Compound, Space group, System, Functional, Remark, Highest Γ-point phonon frequency [cm-1]
HfSSe, Pnma, -, PBEsol, without LO-TO splitting, 307
L12 Rh₃Zr, -, +2.4% biaxial strain parallel to (111), PET-MAD-S 1.6 (machine-learned potential), without LO-TO splitting, 201
SnGe₄, R3m, -, PBEsol, without LO-TO splitting, 274
Cd₃Mg₂SeTe₄, R3m, +0.8% biaxial strain parallel to (101̄0), r2SCAN, without LO-TO splitting, 297